[r2SCAN on r2SCAN+rVV10 geometries] bare (001) surface of monoclinic HfO2, surface Hf atom (bonded to 6 O; 0.8 Å below the adsorbate-free surface's top heavy atom) beside intact adsorbed C2H4, at a coverage of 0.95/nm² (remark: the surface is metastable, as it has a lower form; a bond of the surface opens): Bader charge of Hf (ground state) = 2.65 e, Bader charge of Hf (with the core hole, counting its charge) = 2.78 e
[HSE06 ΔSCF on r2SCAN geometries] 2H-AlN, substitutional Si impurity at the Al site next to a substitutional Sc impurity at the Al site, charge -1, atom: Sc with 4 N at 2.05 to 2.16 Å and 1 Si at 2.59 Å, part of the defect (remark: such values missed their lab check, which had only other elements): core-level Sc 2p binding-energy shift (relative to Sc on Al's site at charge 0) = -1.86 eV
[DFT (r2SCAN)] rutile GeO2 (P42/mnm) containing 7.5×10²⁰ cm⁻³ substitutional Hf on Ge sites (2.08% site fraction), periodic dopants in the neutral charge state, lattice vectors of the r2SCAN-relaxed undoped host, spin-orbit effects omitted (remark: not checked against measurements): shift of the valence band edge on doping (aligned at the host's cores) = -0.005 eV, spectral weight kept by the valence band edge = 99 %, share of the valence band edge on Hf = 0.0 %, shift of the conduction band edge on doping (aligned at the host's cores) = 0.104 eV, spectral weight kept by the conduction band edge = 97 %, share of the conduction band edge on Hf = 0.3 %
[RPBE] a single Co adatom on Ta(110) with Mo in a quarter of its top layer (remark: not checked against measurements; functionals disagree on its spin; the added element's arrangement is assumed): hopping diffusion barrier in the easiest direction = 0.633 eV
[r2SCAN+rVV10] (010)-oriented 180° domain boundary in polar orthorhombic Hf0.857Y0.071Nb0.071O2, space group Pca2_1, tetragonal component switched, polar layers matched across the boundary, locally orthorhombic Pbca, one sample of random alloy disorder on 168 sites: mean bond length of Hf (inside a domain) = 2.146 Å, mean bond length of Y (inside a domain) = 2.274 Å, mean bond length of Nb (inside a domain) = 2.074 Å, mean bond length of Hf (at the wall) = 2.144 Å
[G0W0@ωB97X-D3(BJ)//ωB97X-D3(BJ)] gaseous Fe(C2H4)(CO)3, name: tricarbonyl(ethylene)iron (remark: not checked against measurements; a ground state's spin is unsure): binding energy of occupied level 13 (counted from the highest, with levels of like energy grouped) = 14.7 eV, binding energy of occupied level 14 (counted from the highest, with levels of like energy grouped) = 15.1 eV, binding energy of occupied level 15 (counted from the highest, with levels of like energy grouped) = 15.1 eV, binding energy of occupied level 16 (counted from the highest, with levels of like energy grouped) = 15.5 eV, binding energy of occupied level 17 (counted from the highest, with levels of like energy grouped) = 15.5 eV, binding energy of occupied level 18 (counted from the highest, with levels of like energy grouped) = 15.8 eV
[DFT (r2SCAN)] TiSi2 in Fddd, freestanding 3.1-nm-thick (111)-oriented thin film, cell with a shortest and c longest, slab of 50 atomic planes ending in Si on both sides, each cut 0.28 Å above the next Si plane, conduction along [1-10] at 300 K, resolved by projection onto spheres around the atoms (remark: partly reconstructed from the ideal cut): share of the ballistic conductance (layer 13 from the top, Si) = 0.5 %, share of the ballistic conductance (layer 14 from the top, Si) = 0.5 %, share of the ballistic conductance (layer 15 from the top, Si) = 0.5 %, share of the ballistic conductance (layer 16 from the top, Ti) = 4.4 %, share of the ballistic conductance (layer 17 from the top, Ti) = 4.4 %, share of the ballistic conductance (layer 18 from the top, Si) = 0.5 %
[DLPNO-CCSD(T)/CBS//B3LYP-D4 plus ωB97M-V/SMD solvation] the aqueous oxidation of the Si-H bond of SiH2(NH2)-H (a cluster model of hydrogen-rich nitride or polysilazane) by H2O2, 3 further explicit waters, etchant at 1 mol/L, multistep oxidation (remark: this method missed its lab check): Gibbs energy of the reactant complex relative to the separated reactants (25 °C) = 22.1 kJ/mol, Gibbs energy of the intermediate relative to the separated reactants (adduct, 25 °C) = -17.0 kJ/mol, Gibbs energy of the second transition state relative to the separated reactants (H-O forms, Si-H breaks and O-O breaks, 25 °C) = 65.4 kJ/mol, Gibbs energy of the product complex relative to the separated reactants (25 °C) = -457.1 kJ/mol
[r2SCAN on HSE06 geometries] zircon-type HfSiO4, Si antisite on the Hf site next to a substitutional B impurity at the Si site, charge 0, spin 1/2, about C1 symmetry, nucleus: O with 1 Si at 1.59 Å and 1 Hf at 2.00 Å, 2.12 Å from the atom with the most spin (remark: a lower, rearranged state exists): quadrupole coupling eQVzz/h of ¹⁷O = 3.71 MHz, net spin on the atom (in its Voronoi cell) = 0.256 electrons
[hybrid DFT (HSE06)] 3C-SiC, substitutional Mo impurity at the Si site, 3C, q=0, S=1, ≈Td: net spin on all the C atoms = 0.18 electrons, net spin on all the Mo atoms = 1.57 electrons, net spin on all the Si atoms = 0.25 electrons
[r2SCAN molecular dynamics] Si(100)-(2×1):Cl with one Cl per dimer Si atom, one impact of a neutral 5 eV F atom, impinging normally, impact parameters 1.91 Å (Si, 1.2 Å below the top) and 0.14 Å (Si, 2.5 Å below the top), slab 0 K, depth below the host's uppermost atom, negative if above (remark: the total energy wasn't well conserved; one trajectory, not a mean): kinetic energy of the slab (at 1.2 fs) = 0.00 eV, kinetic energy of the slab (at 9.7 fs) = 0.01 eV, kinetic energy of the slab (at 18.1 fs) = 0.02 eV, kinetic energy of the slab (at 26.6 fs) = 0.01 eV, kinetic energy of the slab (at 34.9 fs) = 0.02 eV, kinetic energy of the slab (at 42.9 fs) = 0.05 eV
[DFT (r2SCAN)] TiO2 in P42/mnm, (111) surface, rutile-type structure, 15.3 Å slab, relaxed in the 1×1 cell, a corrugated cut whose sides interlock by 0.24 Å, with O outermost on both sides, on one of the slab's two faces, for the O atom 0.12 Å below the outermost atom (remark: may depend on the slab's thickness; the clean faces are a reconstruction, which may need heat to form): outward displacement from the bulk site = 0.22 Å, lateral displacement from the bulk site = 0.71 Å, Bader charge = -1.06 e, shortest O-Ti distance = 1.759 Å
[HSE06-D3(BJ)//r2SCAN+rVV10] amorphous InGaZnO4 with 6.9 OH per nm², reaction O-In(acac)2* + H2O → O-In(OH)(acac)* + Hacac (co-reactant's ligand exchange; following O-H* + In(acac)3 → O-In(acac)2* + Hacac; the grafted In is bonded to two O of the surface), 1.16 nm² cell (remark: r2SCAN+rVV10 missed its lab check on barriers; a higher saddle may lie on the way; one patch of a glass that a learned potential made; the path ends above the lowest product, and the step's own rise may be far lower): overall barrier (largest rise from any state to a later one, desorption included) = 2.19 eV
[r2SCAN+rVV10] polar o-HfO2 co-doped on the cation sublattice with Mg (3.12%) and Nb (6.25%), stress-free, one Hf29Nb2MgO64 SQS, monodomain, 1 = long axis, 3 = polarization direction with fluorite as the nonpolar reference (remark: not checked against measurements): piezoelectric constant e33 = -1.42 C/m², piezoelectric constant e31 = -1.78 C/m², piezoelectric constant e32 = -1.52 C/m², piezoelectric constant e15 = -0.27 C/m², piezoelectric constant e24 = 0.66 C/m²
[r2SCAN+rVV10 with HSE06 band edges] 2H-MoTe2 in P63/mmc, Li on Mo's site, with the pure elements as reservoirs (remark: not checked against measurements): formation energy with Fermi level in mid gap = 2.29 eV, most stable charge with Fermi level in mid gap = -1 e
[HISS] beta-Si3N4, interstitial H atom next to a substitutional C impurity at the N site, on N bonded to 3 Si at 1.74 Å on average, magnetization 1 μB per cell at charge -1 and 0 μB per cell at charge -2, not the lowest-energy form at charge -1 (remark: one charge is never the lowest (negative U); the pair isn't bound at some charges; this method missed its lab check): transition level above valence band (-1/-2) = 3.78 eV, transition level below conduction band (-1/-2) = 2.84 eV